SrBa, (10-10) film, about 11 Å thick, with calcium in place of the outermost barium by DFT (PBEsol) => average nearest-neighbor distance ⟨dNN⟩ 4.051 Å, out-of-plane distance between the outermost atoms 8.287 Å, nearest-neighbour separation between a substitutional atom and the host film 3.928 Å
Ag2Pd5(1 0 0) slab (C2/c), 12.3 Å thin film by r2SCAN meta-GGA => average nearest-neighbor distance ⟨dNN⟩ 2.720 Å, film thickness t from the outermost nuclear positions 11.22 Å, minimum nearest-neighbour distance 2.683 Å
Bi3Pd2Sr2, (100) film, ~11 Å thick, indexed on the ordered crystal's axes, outermost Bi replaced by P by DFT (PBEsol) => average nearest-neighbor distance ⟨dNN⟩ 2.757 Å, out-of-plane distance between the outermost atoms 8.047 Å, nearest-neighbour separation between a substitutional atom and the host film 2.387 Å
W2NbS4Te2 (Cm), sheet, 1 ML by r²SCAN+rVV10 => average nearest-neighbor distance ⟨dNN⟩ 2.487 Å, out-of-plane distance between the outermost atoms 3.660 Å, a 3.361 Å, lattice parameter b 17.37 Å
Li2NiO2 (P-3m1), (0001) surface, 9.9 Å film by HSE06 hybrid DFT => average nearest-neighbor distance ⟨dNN⟩ 1.934 Å, film thickness t from the outermost nuclear positions 8.579 Å, minimum nearest-neighbour distance 1.880 Å
SrSbS2I (P21/m), (010) surface, 15.7 Å film by DFT (PBEsol) => average nearest-neighbor distance ⟨dNN⟩ 2.697 Å, film thickness t from the outermost nuclear positions 13.88 Å, minimum nearest-neighbour distance 2.399 Å
PtNi3 (C2/m), (010) surface, 6.5 Å film by DFT (PBEsol) => average nearest-neighbor distance ⟨dNN⟩ 2.422 Å, film thickness t from the outermost nuclear positions 5.159 Å, minimum nearest-neighbour distance 2.383 Å
GaCo2Ge2(0001) slab (P-3m1), 4.7 Å thin film by r2SCAN meta-GGA => average nearest-neighbor distance ⟨dNN⟩ 2.392 Å, film thickness t from the outermost nuclear positions 3.201 Å, minimum nearest-neighbour distance 2.374 Å
CoRu4Hf5(1 1 0) slab (P4/mmm), 4.5 Å thin film by r2SCAN meta-GGA => average nearest-neighbor distance ⟨dNN⟩ 2.592 Å, film thickness t from the outermost nuclear positions 2.237 Å, minimum nearest-neighbour distance 2.502 Å
PdPtSc2, (110) film, about 9 Å thick, with nickel in place of the outermost palladium by DFT (PBEsol) => average nearest-neighbor distance ⟨dNN⟩ 2.657 Å, out-of-plane distance between the outermost atoms 6.897 Å, nearest-neighbour separation between a substitutional atom and the host film 2.523 Å
SnAgNb4C2(11-20) slab (P-6m2), 6.3 Å thin film by r2SCAN meta-GGA => average nearest-neighbor distance ⟨dNN⟩ 2.270 Å, film thickness t from the outermost nuclear positions 5.552 Å, minimum nearest-neighbour distance 2.051 Å
Al3AsSb2 (I-4m2), (100) surface, 4.3 Å film by HSE06 hybrid DFT => average nearest-neighbor distance ⟨dNN⟩ 2.514 Å, film thickness t from the outermost nuclear positions 3.173 Å, minimum nearest-neighbour distance 2.385 Å